Computed values

Q: What does BEEF-vdW give for an indium-for-zinc substitution (In_Zn) in BaSr₄Zn (#123) (1 in 4) (remark: doubtful: it includes the strain energy of another functional's geometry)?
A: The substitution energy is -0.43 eV.

Task: estimate the r²SCAN result for a selenium-for-mercury substitution (Se_Hg) in Cu₂HgSnTe₄ (#121) (1 in 4).
Answer: substitution energy 1.50 eV